Pt5PdZn2 (space group Pbam), Cd substituting for Zn, 1 in 8 by DFT-r2SCAN => density of states N(E) averaged over approximately E<sub>F</sub> ± 0.4 eV 0.770 states/eV per atom
Sn<sub>2</sub>Ge<sub>5</sub>C (space group Pm, #6), V<sub>Ge</sub><sup>×</sup> (site 4 of 5), 32-site supercell by DFT-HSE06 => density of states N(E) averaged over approximately E<sub>F</sub> ± 0.4 eV 0.166 states/eV per atom
Ag<sub>2</sub>CuSiS<sub>4</sub> (space group I-4, #82) by DFT (LDA) => density of states N(E) averaged over approximately E<sub>F</sub> ± 0.4 eV 0.530 states/eV per atom
Mn<sub>4</sub>SnSb<sub>3</sub> (space group P-6m2, #187) by DFT-r2SCAN => density of states N(E) averaged over approximately E<sub>F</sub> ± 0.4 eV 0.406 states/eV per atom, electron spin polarization in an energy window around E<sub>F</sub> 10.75 %, maximum site-projected spin moment 3.947 μ_B
Sr<sub>3</sub>ZrFe<sub>2</sub>O<sub>9</sub> (space group P-3m1, #164), V<sub>Sr</sub><sup>×</sup> (site 1 of 2), 45-site supercell by WC => density of states N(E) averaged over approximately E<sub>F</sub> ± 0.4 eV 0.275 states/eV per atom, electron spin polarization in an energy window around E<sub>F</sub> -5.63 %, total spin magnetic moment of the cell 20.22 μ_B, maximum site-projected spin moment 2.706 μ_B
SrPt<sub>3</sub> (space group R-3m, #166), V<sub>Pt</sub><sup>×</sup> (site 2 of 3), 36-site supercell by DFT-PBEsol => density of states N(E) averaged over approximately E<sub>F</sub> ± 0.4 eV 0.562 states/eV per atom
Ca<sub>3</sub>Mg<sub>2</sub>Ag (space group C2/m, #12) by DFT-r2SCAN => density of states N(E) averaged over approximately E<sub>F</sub> ± 0.4 eV 0.738 states/eV per atom
TaRu<sub>5</sub>Al<sub>4</sub> (space group P4/mmm, #123), Al<sub>Ta</sub><sup>×</sup>, 40-site supercell by SG4 => density of states N(E) averaged over approximately E<sub>F</sub> ± 0.4 eV 0.629 states/eV per atom
Ge<sub>6</sub>SiC (space group P1, #1) by AM05 => density of states N(E) averaged over approximately E<sub>F</sub> ± 0.4 eV 0.108 states/eV per atom
Ba2Sr2Cu (space group P4/mmm) by DFT-HSE06 => density of states N(E) averaged over approximately E<sub>F</sub> ± 0.4 eV 0.904 states/eV per atom
Au2CuIn2Sn (space group P-4m2), Cd substituting for In (4-fold site), 1 in 8 by r2SCAN+SOC => density of states N(E) averaged over approximately E<sub>F</sub> ± 0.4 eV 0.360 states/eV per atom
NbIr<sub>7</sub> (space group Fm-3m, #225), C<sub>i</sub><sup>×</sup>, 32-site supercell by DFT-HSE06 => density of states N(E) averaged over approximately E<sub>F</sub> ± 0.4 eV 0.541 states/eV per atom
V<sub>6</sub>PtGa (space group Pm-3, #200), Vac<sub>V</sub><sup>×</sup>, 32-site supercell by MS-PBEl => density of states N(E) averaged over approximately E<sub>F</sub> ± 0.4 eV 1.077 states/eV per atom
LaRhAl<sub>5</sub> (space group P4/mmm, #123), V<sub>La</sub><sup>×</sup>, 28-site supercell by DFT-r2SCAN => density of states N(E) averaged over approximately E<sub>F</sub> ± 0.4 eV 0.336 states/eV per atom
Ge<sub>10</sub>Si<sub>5</sub>C (space group P1, #1), V<sub>Ge</sub><sup>×</sup> (site 5 of 10), 32-site supercell by DFT-HSE06 => density of states N(E) averaged over approximately E<sub>F</sub> ± 0.4 eV 0.120 states/eV per atom
inverse Heusler Fe2CoSi (space group F-43m) by DFT-r2SCAN => density of states N(E) averaged over approximately E<sub>F</sub> ± 0.4 eV 0.514 states/eV per atom, electron spin polarization in an energy window around E<sub>F</sub> -4.15 %, maximum site-projected spin moment 2.827 μ_B
SrRh<sub>2</sub> (space group P6<sub>3</sub>/mmc, #194), Ag<sub>Rh</sub> (site 1 of 2), x_Ag = 12.5% by SCAN+rVV10 => density of states N(E) averaged over approximately E<sub>F</sub> ± 0.4 eV 0.931 states/eV per atom
La<sub>2</sub>AgSi<sub>3</sub> (space group P-6m2, #187) by DFT-HSE06 => density of states N(E) averaged over approximately E<sub>F</sub> ± 0.4 eV 0.401 states/eV per atom
CsTe<sub>2</sub>O<sub>6</sub> (space group Fd-3m, #227) by DFT-PBEsol => density of states N(E) averaged over approximately E<sub>F</sub> ± 0.4 eV 0.068 states/eV per atom
AgCu2I4 (space group I-4), neutral Ag-on-Cu antisite (site 2 of 2), 35-atom cell by GFN1-xTB (tight binding) => density of states N(E) averaged over approximately E<sub>F</sub> ± 0.4 eV 1.366 states/eV per atom
Sc<sub>4</sub>PtAu<sub>3</sub> (space group Pmmm, #47), Au<sub>Sc</sub><sup>×</sup> (next to 6 Au, 2 Pt and 6 Sc), 32-site supercell by HISS => density of states N(E) averaged over approximately E<sub>F</sub> ± 0.4 eV 0.439 states/eV per atom
SrLa<sub>2</sub>AlO (space group P4/mmm, #123), Sr<sub>Al</sub><sup>×</sup>, 30-site supercell by DFT-PBEsol => density of states N(E) averaged over approximately E<sub>F</sub> ± 0.4 eV 0.738 states/eV per atom
A15 Nb<sub>3</sub>Ge (space group Pm-3n, #223), Li<sub>Nb</sub>, sublattice concentration 1/24 by WC => density of states N(E) averaged over approximately E<sub>F</sub> ± 0.4 eV 0.959 states/eV per atom
MnAu<sub>2</sub>Ga (space group Fm-3m, #225) by r2SCAN+rVV10 => density of states N(E) averaged over approximately E<sub>F</sub> ± 0.4 eV 0.344 states/eV per atom, electron spin polarization in an energy window around E<sub>F</sub> -21.37 %, maximum site-projected spin moment 4.227 μ_B
Ta5Ga2C3 (space group R-3m), Li substituting for Ga, 1 in 8 by r2SCAN+SOC => density of states N(E) averaged over approximately E<sub>F</sub> ± 0.4 eV 0.301 states/eV per atom
In<sub>5</sub>NP<sub>3</sub>Sb (space group Cm, #8) by r2SCAN-L => density of states N(E) averaged over approximately E<sub>F</sub> ± 0.4 eV 0.082 states/eV per atom
Pt<sub>3</sub>Ag (space group C2/m, #12), O<sub>i</sub><sup>×</sup>, 36-site supercell by SG4 => density of states N(E) averaged over approximately E<sub>F</sub> ± 0.4 eV 1.045 states/eV per atom
TaIr (space group Pmma, #51), Hf<sub>Ta</sub> (site 1 of 2), sublattice concentration 1/12 by DFT-r2SCAN => density of states N(E) averaged over approximately E<sub>F</sub> ± 0.4 eV 0.741 states/eV per atom
InAl<sub>3</sub>B<sub>4</sub>As<sub>8</sub> (space group Cm, #8), Sb<sub>As</sub> (site 6 of 8), sublattice concentration 1/24 by DFT (LDA) => density of states N(E) averaged over approximately E<sub>F</sub> ± 0.4 eV 0.093 states/eV per atom
Y<sub>2</sub>Pd<sub>6</sub>In (space group P-3m1, #164) by DFT-r2SCAN => density of states N(E) averaged over approximately E<sub>F</sub> ± 0.4 eV 0.359 states/eV per atom, arithmetic mean of the Voigt and Reuss shear moduli 21.04 GPa, modulus of elasticity (Hill average) 59.69 GPa, elastic constant C<sub>11</sub> 185.5 GPa, elastic constant C<sub>12</sub> 88.83 GPa, elastic constant C<sub>13</sub> 102.6 GPa
TaNb<sub>5</sub>Ir<sub>2</sub> (space group P-4m2, #115), Ir<sub>Ta</sub><sup>×</sup>, 32-site supercell by r2SCAN+SOC => density of states N(E) averaged over approximately E<sub>F</sub> ± 0.4 eV 0.701 states/eV per atom
4H-Ag (space group P63/mmc), Nb substituting for Ag (site 1 of 2), 1 in 36 by DFT-r2SCAN => density of states N(E) averaged over approximately E<sub>F</sub> ± 0.4 eV 0.356 states/eV per atom